Computed values

Crystal  Theory  Remark  Result
glassy Si-Mg-O-N (cation ratio Si:Mg = 70:30, N/(N+O) = 0.6)  r2SCAN+rVV10  a learned potential made the glass; this method failed its lab check; its conductivities tend to be low  vibrational thermal conductivity at 600 K in the Allen–Feldman model 1.53 W/(m·K)
amorphous Si50Ca27Al23 oxide  r2SCAN+rVV10  a learned potential made the glass; this method failed its lab check; its conductivities tend to be low  vibrational thermal conductivity at 100 K in the Allen–Feldman model 0.454 W/(m·K); vibrational thermal conductivity at 150 K in the Allen–Feldman model 0.627 W/(m·K); vibrational thermal conductivity at 200 K in the Allen–Feldman model 0.743 W/(m·K); vibrational thermal conductivity at 250 K in the Allen–Feldman model 0.824 W/(m·K); vibrational thermal conductivity at 400 K in the Allen–Feldman model 0.962 W/(m·K); vibrational thermal conductivity at 500 K in the Allen–Feldman model 1.01 W/(m·K)
glassy titanium tantalum oxide (Ta/(Ti+Ta) = 0.12)  r2SCAN+rVV10  a learned potential made the glass; this method failed its lab check; its conductivities tend to be low  vibrational thermal conductivity at 600 K in the Allen–Feldman model 1.30 W/(m·K)
glassy ZnGaSnInO$_{x}$ (Zn:Ga:Sn:In = 60:15:14:11)  r2SCAN+rVV10  a learned potential made the glass; this method failed its lab check; its conductivities tend to be low  vibrational thermal conductivity at 600 K in the Allen–Feldman model 0.921 W/(m·K)
glassy zirconium hafnium germanium oxide (Zr$_{0.41}$Hf$_{0.37}$Ge$_{0.22}$O$_{2}$)  r2SCAN+rVV10  a learned potential made the glass; this method failed its lab check; its conductivities tend to be low  vibrational thermal conductivity at 100 K in the Allen–Feldman model 0.408 W/(m·K); vibrational thermal conductivity at 150 K in the Allen–Feldman model 0.573 W/(m·K); vibrational thermal conductivity at 200 K in the Allen–Feldman model 0.694 W/(m·K); vibrational thermal conductivity at 250 K in the Allen–Feldman model 0.783 W/(m·K); vibrational thermal conductivity at 400 K in the Allen–Feldman model 0.927 W/(m·K); vibrational thermal conductivity at 500 K in the Allen–Feldman model 0.972 W/(m·K)
glassy ZnGeAlO$_{x}$ (Zn:Ge:Al = 67:28:5)  r2SCAN+rVV10  a learned potential made the glass; this method failed its lab check; its conductivities tend to be low  vibrational thermal conductivity at 600 K in the Allen–Feldman model 0.814 W/(m·K)
glassy Zn-doped In$_{2}$O$_{3}$ (20 cation % Zn)  r2SCAN+rVV10  a learned potential made the glass; this method failed its lab check; its conductivities tend to be low  vibrational thermal conductivity at 100 K in the Allen–Feldman model 0.462 W/(m·K); vibrational thermal conductivity at 150 K in the Allen–Feldman model 0.607 W/(m·K); vibrational thermal conductivity at 200 K in the Allen–Feldman model 0.706 W/(m·K); vibrational thermal conductivity at 250 K in the Allen–Feldman model 0.772 W/(m·K); vibrational thermal conductivity at 400 K in the Allen–Feldman model 0.871 W/(m·K); vibrational thermal conductivity at 500 K in the Allen–Feldman model 0.899 W/(m·K)
amorphous Sn52Zn28Ge20 oxide  r2SCAN+rVV10  a learned potential made the glass; this method failed its lab check; its conductivities tend to be low  vibrational thermal conductivity at 600 K in the Allen–Feldman model 0.863 W/(m·K)